Simulation summary

monoclinic Ag2Au4Zn3 (space group C2/m, monoclinic)
functional: r2SCAN
theoretical band gap: 0.00 eV

orthorhombic NbMoPt4 (space group Pmmm, orthorhombic)
functional: r2SCAN
elastic constant (C44): 179 GPa
elastic constant (C55): 86.7 GPa
elastic constant (C66): 163 GPa

YSc5Ni6 (space group Cmmm)
functional: r2SCAN
interband ε2 (0.5 eV): 13
interband ε2 (0.75 eV): 16
interband ε2 (1 eV): 17
interband ε2 (1.25 eV): 12
interband ε2 (1.5 eV): 8.2
interband ε2 (2 eV): 7.0

orthorhombic CuSbTe2 (space group Pnma, orthorhombic)
functional: r²SCAN+rVV10
elastic constant (C11): 77.1 GPa
elastic constant (C12): 19.4 GPa
elastic constant (C13): 22.8 GPa
elastic constant (C22): 81.0 GPa
elastic constant (C23): 34.0 GPa
elastic constant (C33): 62.6 GPa

hexagonal Mn2AsTe (space group P-6m2, hexagonal)
functional: r2SCAN
electrons per atom (filled shells, Mn 3d): 5.5
band centre from the Fermi level (filled shells, Mn 3d): -3.48 eV
electrons per atom (filled shells, As 4s): 1.8
band centre from the Fermi level (filled shells, As 4s): -11.04 eV
electrons per atom (filled shells, As 4p): 4.2
band centre from the Fermi level (filled shells, As 4p): -3.01 eV

monoclinic WP4 (space group C2/c, monoclinic)
functional: r2SCAN
theoretical band gap with spin-orbit coupling: 0.00 eV

tetragonal TiPt12In3 (space group P4/mmm, tetragonal)
functional: r2SCAN
bulk modulus: 227 GPa

tetragonal HfTiRuRh (space group P4mm, tetragonal)
functional: r2SCAN
absorption of a small sphere in water (400 to 700 nm): 10 μm²/μm³
absorption of a small sphere in water (700 to 1350 nm): 6.4 μm²/μm³